Calculated properties

Crystal, Space group, System, Functional, Remark, Electron effective mass [electron masses]
Pb2SiS4, P21/m, -, WC, -, 0.38
gamma-Ge3N4, "Fd-3m, cubic", -, mBJ, -, 0.40
Cu5O4PTe, "P4/nmm, tetragonal", -, AM05, -, 0.25
Pb2CdSeO6, Fm-3m, -, SCAN, -, 0.33
MgO3Si, "P21/c, monoclinic", under biaxial strain of +3% in the (100) plane, r2SCAN, -, 0.44
Br5In2K3, "I4/mmm, tetragonal", -, r2SCAN, -, 0.36
AgBC4N4, "P-43m, cubic", pressurized to 1.5 GPa, GLLB-SC, doubtful: the differences between the cells may be largely numerical noise or rounding, 3.08
K5AgO2Se, P4/mmm, -, AM05, -, 0.52